Calculated properties

- Ca₂Bi₂Se₅ (space group P-3m1), substitutional Mg on the Bi site, site fraction 1/8: SevenNet-0+D3(BJ) (machine-learned potential) substitution energy -1.19 eV
- TaSn₂ (space group Fddd): r2SCAN+D3(BJ)-ATM density of states within about 0.4 eV of the Fermi level 0.467 states/eV per atom
- CdCuSi₂P₄ (space group I-4): WC (remark: doubtful: it includes the strain energy of another functional's geometry) formation energy -0.14 eV per atom
- CoPd₂Ni₉ (space group P4/mmm), neutral missing Ni atom (site 2 of 4), 48 atoms per supercell, pure elements as reference: BEEF-vdW (remark: doubtful: it includes the strain energy of another functional's geometry) formation energy 0.85 eV
- TaTi₂O₆ (space group P-31m): DFT (r2SCAN) magnetic moment 0.11 μB per atom
- TiCu₂Al (space group Fm-3m): DFT (r2SCAN) formation energy -0.34 eV per atom
- Ga₈P₃As₄Sb (space group Pm): r2SCAN+SOC computed widest gap near the Fermi level 0.660 eV, computed gap between filled and empty levels 0.660 eV
- CdHgZn2S4 (space group P-42m), neutral Hg vacancy, 32-atom cell, from the pure elements: WC (remark: doubtful: it includes the strain energy of another functional's geometry) formation energy 3.11 eV
- Cr₄Ru₈BeSn₃ (space group Pm-3m): DFT (LDA) (remark: not the ground state) formation energy 0.04 eV per atom
- Mn₃Co₄Ga(100) surface (space group I4/mmm), 7.9 Å thick layer: HSEsol magnetic moment 2.25 μB per atom
- ScInZnSe3 (space group Cmcm), (110) surface, 3.7 Å film: DFT-PBEsol computed smallest direct gap 1.092 eV
- Pb₄GeTe₅(110) surface (space group I4), 14.2 Å thick layer: r2SCAN+rVV10 surface energy 0.41 J/m²
- In₃Ga₂AsSb₄ (space group Cm): DFT-PBEsol (remark: without LO-TO splitting) highest zone-center phonon 235 cm⁻¹
- SnTe (space group Pnma), sheet, 2 layers: r2SCAN+rVV10 ionization energy 4.18 eV
- CoPdNi₄ (space group P4mm): DFT (r2SCAN) elastic constant C13 165.6 GPa, elastic constant C33 276.4 GPa, elastic constant C44 127.8 GPa, largest spin moment on one atom 2.066 μB, Poisson's ratio (Hill average) 0.307, longitudinal speed of sound in a polycrystal 5.848 km/s
- Sb₃Se₂ (space group R-3m), substitutional I on the Se site, site fraction 1/14: DFT (LDA) density of states within about 0.4 eV of the Fermi level 0.481 states/eV per atom